Compound & Symmetry & Case & Theory & Remark & Result \\
\hline
α-quartz SiO$_2$(10$\bar{1}$0) with a vicinal silanol density of 7.6 nm⁻² & - & band of the antisymmetric deformation of CH3 bonded to Si (6 modes per cell) at the reacting site after the step O-H* + SiMe3(NMe2) → O-SiMe3* + HNMe2, 1.3 nm² cell & rev-vdW-DF2 & not checked against measurements; the product may have lower forms & out-of-plane IR intensity per cell 8.7 km/mol \\
InGaZnO4 & P2/m & Zn on Ga's site next to a vacancy of Ga, with its cations ordered, net spin 4 μB at charge +2 and 3 μB at charge +1 & r²SCAN & the same atoms are lower as another defect; one charge would lose its carrier to a band; depends on the cell's size; such values missed their lab check & accepting-mode phonon energy ħΩ for charge state +2, along the +2/+1 configuration coordinate 10 meV; relaxation energy in charge state +1, from the equilibrium geometry of charge state +2 0.32 eV; electron–phonon coupling strength (Huang–Rhys factor) in charge state +1, from the geometry of charge state +2 9.7; accepting-mode phonon energy ħΩ for charge state +1, along the +2/+1 configuration coordinate 11 meV; emission linewidth at 0 K for electron capture by the +2 charge state 0.32 eV \\
diniobium nitride & #162 & carbon trapped by the niobium vacancy, C next to 5 Nb and 2 N & r²SCAN & - & QTAIM atomic charge q(C) -1.56 e; V$_{Bader}$(C) 11.8 Å3 \\
Si-O bond breaking by OH⁻(aq) in SiO$_2$ modeled as a SiF$_3$-OSiH$_3$ cluster & - & 4 further explicit waters, etchant at 1 mol/L, an alternative to the lowest path found, associative path & ωB97M-V/SMD//B3LYP-D4 & this method missed its lab check; rough, as a constrained structure stands in for a saddle & overall free-energy barrier ΔG‡ (25 °C, largest climb from the reactants or any earlier minimum) 65.8 kJ mol⁻¹ \\
Ni at the Σ13 (320)[001] symmetric tilt grain boundary in fcc Cu & - & most stable site, one solute atom per 0.69 nm² & r²SCAN & - & solute-to-nearest-Cu distance for the Ni solute 2.35 Å; Bader partial charge of the Ni impurity atom -0.09 e; Ni solute Voronoi volume 11.1 Å3 \\
reaction acac* → CH$_3$C(O)CHC(CH$_2$)O* + H* on Al-terminated NiAl(100) & - & acac: acetylacetonate & r2SCAN+rVV10//rev-vdW-DF2 & the same calculation in rev-vdW-DF2 missed its lab check & forward activation barrier from the adsorbed reactant 0.80 eV \\
hydrogen interfacial diffusion at the coincidence-lattice interface of Ir(111) against Ta-terminated WC-type TaN(0001) & - & matched at 16:13 surface cells, rotated by 13.9°, TaN strained by 2.7% and 2.7% & RPBE & the same calculation in r2SCAN missed its lab check; an idealized interface & relative energy of substitutional H, referenced to the most stable H state there 1.40 eV; energy penalty for interstitial occupancy by H relative to its most stable state there 0.00 eV \\
reconstructed bare β-Si$_3$N$_4$(0001) & - & one impact of a neutral 25 eV O atom, incident along the normal, on a line that passes 1.78 Å from N 0.8 Å below the top and 0.46 Å from Si 1.9 Å below the top, slab at 0 K, depths below the host's highest atom, negative above it & r2SCAN molecular dynamics & one trajectory, not a mean & projectile d$_{NN}$ (t = 24.7 fs) 1.67 Å; projectile d$_{NN}$ (t = 32.2 fs) 1.66 Å; projectile d$_{NN}$ (t = 48.3 fs) 1.72 Å; projectile d$_{NN}$ (t = 71.8 fs) 1.70 Å; projectile d$_{NN}$ (t = 122.4 fs) 1.71 Å; projectile d$_{NN}$ (t = 185.6 fs) 1.71 Å \\
subsurface interstitial N under the stepped Ru(10-15) surface & - & the most weakly bound atom of an adsorbed layer of 9.9 N atoms/nm² (10 per cell), with the others left on the surface, most stable site up to 2.15 Å deep & rev-vdW-DF2 & - & vertical position of N above the clean surface's outermost atoms -1.73 Å; closest nitrogen–ruthenium contact distance 1.92 Å; d(N–N) to the nearest other atom of the adlayer 3.07 Å; AIM atomic charge q_N -0.86 e \\
monoclinic P21/c ZrO$_2$ (001) sandwiched between O-terminated IrO$_2$(100) electrodes under short-circuit conditions & - & 8 cation planes thick, clamped to the polar phase's lattice, twofold axis a along the polar phase's long axis, rutile IrO2 strained to fit the film, single domain & r2SCAN+rVV10 & not checked against measurements; an electrode reconstructed & strength of the electric field in the film perpendicular to its plane 0.0 MV/cm \\
zero-bias MIM junction of FE Hf$_{0.5}$Zr$_{0.5}$O$_2$(001) (Pca2_1) with Ti(0001) on both sides & - & 8 cation planes thick, ordered alloy, hcp Ti strained to fit the film, abrupt single-domain model, polarization counted from cubic fluorite, at the interface that the polarization points away from & r2SCAN+rVV10 & not checked against measurements; the film became distorted at an interface & areal density of O(film)–Ti(electrode) contacts 22.7 per nm²; shortest distance from a film oxygen atom to an electrode titanium atom 2.07 Å; ⟨d⟩ of O(film)–Ti(electrode) contacts 2.14 Å; areal density of Hf(film)–Ti(electrode) contacts 13.9 per nm²; shortest distance from a film hafnium atom to an electrode titanium atom 2.94 Å; ⟨d⟩ of Hf(film)–Ti(electrode) contacts 3.46 Å \\
O vacancy in amorphous In–Zn–O with a cation ratio In:Zn of 2:1 & - & mean over sites & HSE06 + transition-state theory with r2SCAN prefactors & a learned potential made the glass; not checked against measurements & log10 rate constant (s⁻¹) at 100 °C for the lowest-barrier vacancy migration step, q = +2 3.9; log10 rate constant (s⁻¹) at 250 °C for the lowest-barrier vacancy migration step, q = +2 6.6 \\
ZnO (space group P63mc) with 1.39% Be occupancy of the Zn sites (5.9×10²⁰ Be atoms per cm³) & - & periodic array of neutral dopants, at the undoped r2SCAN lattice, no spin-orbit coupling & TASK on r2SCAN geometries & not checked against measurements & number of itinerant carriers in the host bands per dopant 0.00 \\
intermediate of the proton-transfer (protolysis) reaction W(NH$_2$)$_2$Cl$_4$ + NH$_3$ → W(NH$_2$)$_3$Cl$_3$ + HCl in the gas phase & - & singlet, whose only reacting bonds are the old H-N and the new W-N & PBE0-D3(BJ)//ωB97X-D3(BJ) & not checked against measurements & enthalpy relative to the separated reactants at 298 K -31.8 kJ mol⁻¹ \\
niobium trialuminide & #139 & D022 structure, under a constant hydrostatic pressure of 4 GPa, in tension along [001], other stresses relaxed, stress and strain counted from the hydrostatic state & r²SCAN & - & lowest phonon frequency at 15% tensile strain (small-supercell wavevectors, translational modes excluded, negative if imaginary) 1.91 THz \\
amorphous ternary oxide containing indium and gallium in a mole ratio of 1 to 2 & - & Ga atom (neighbours O at 1.79, 1.83 and 1.88 Å; H at 1.65 Å; nearest metal Ga at 2.96 Å; 1.65 Å from the defect) at an O vacancy holding two H (charge +2; as one H on metal and a hydroxyl; the missing O was bonded to 2 Ga; nearest metals Ga at 1.8 Å, Ga at 2.0 Å, Ga at 2.7 Å, In at 3.3 Å and In at 3.5 Å) & LAK ΔSCF on r2SCAN geometries & not checked against measurements; a learned potential made the glass; without the cell's charged background, about 0.2 eV higher per unit of positive charge & Ga 2p chemical shift in binding energy, referenced to the average of all Ga sites in the defect-free film 0.52 eV \\
Bi atom occupying an Ti site in amorphous Ti$_{47}$N$_{33}$O$_{20}$ & - & mean over sites & PBEsol on r2SCAN geometries & not checked against measurements; a learned potential made the glass & energy of substitution with Bi and Ti chemical potentials taken from the bulk elements 6.49 eV \\
gaseous MoOCl(OH) & - & name: chloro(hydroxo)oxomolybdenum & G0W0@ωB97X-D3(BJ)//ωB97X-D3(BJ) & not checked against measurements & binding energy of occupied level 7 counted down from the HOMO, degenerate levels counted once 12.4 eV; binding energy of occupied level 8 counted down from the HOMO, degenerate levels counted once 12.7 eV; binding energy of occupied level 9 counted down from the HOMO, degenerate levels counted once 13.2 eV; binding energy of occupied level 10 counted down from the HOMO, degenerate levels counted once 13.3 eV; binding energy of occupied level 11 counted down from the HOMO, degenerate levels counted once 13.9 eV; binding energy of occupied level 12 counted down from the HOMO, degenerate levels counted once 14.1 eV \\
silicon & - & substitutional Be impurity (Be$_\text{Si}$), charge -1, spin 1/2, about Cs symmetry, nucleus: Si with 4 Si at 2.36 to 2.37 Å, 3.91 Å from the atom with the most spin & HSE & probably depends on the cell's size; the isotropic part lacks core polarization & ²⁹Si A-tensor principal component of least magnitude -2.41 MHz; ²⁹Si hyperfine parameter A$_2$ (principal values ordered by magnitude) -2.57 MHz; ²⁹Si principal hyperfine coupling constant of largest magnitude -14.5 MHz \\
W(110) surface, bare before 7.1 Cl per nm² were added & - & one impact of a neutral 25 eV Ar atom, incident along the normal, aimed at a point 0.1 Å from the highest atom, which is Cl, on a line that passes 0.08 Å from Cl 1.9 Å above the top and 1.30 Å from W 0.1 Å below the top, slab at 0 K, at the moment of the greatest force on the projectile & RPBE on r2SCAN geometries & not checked against measurements; one trajectory, not a mean & potential energy relative to the slab at rest and the projectile at infinity 12.68 eV \\
inward H diffusion at Al-terminated θ-CuAl$_2$(001) & - & 1.4 H atoms/nm², from its most stable site up to 2.15 Å deep to that 2.15 to 5 Å deep, no tunneling & rev-vdW-DF2 + harmonic transition-state theory & not checked against measurements & log10 k (k in s⁻¹) at 200 °C 10.8; log10 k (k in s⁻¹) at 300 °C 11.3; log10 k (k in s⁻¹) at 400 °C 11.6 \\
gallium nitride & - & Ge–Fe defect pair (Ge$_\text{Ga}$–Fe$_\text{Ga}$), net spin 5 μB at charge +1 and 4 μB at charge 0 & HSE & such values missed their lab check & full width at half maximum of the emission band at 0 K for hole capture at charge 0 0.46 eV \\
CuBr(110) surface & - & reaction Cu* + Br* + 2 CO(g) → Cu vacancy + CuBr(CO)2(g) at a top Cu atom (originally bonded to 3 Br), 1.78 nm² cell & HSE06-D3(BJ)//r2SCAN+rVV10 & not checked against measurements; the whole slab distorted, so it may not be the real surface & overall reaction energy, normalised to the number of atoms removed 0.97 eV \\
amorphous indium gallium zinc oxide with an atomic ratio of In:Ga:Zn = 2:3:1 & - & In atom (bonded to 5 O and 1 H; to 6 O without the defect; 2.23 Å from the defect) at an O vacancy with one H 2.1 Å away (charge -1; as H on metal; the missing O was bonded to 1 In and 2 Ga; the metals nearest to the vacant site are Ga at 1.6 Å, Ga at 1.6 Å, In at 2.3 Å, Ga at 3.5 Å and Ga at 3.8 Å) & HSE06 on r2SCAN geometries & such values missed their lab check, which had only other elements; a learned potential made the glass; metals trap two of the electrons, and in HSE06 such forms are almost never as stable as charge +1 & quadrupole coupling constant C_Q of ¹¹⁵In 159 MHz \\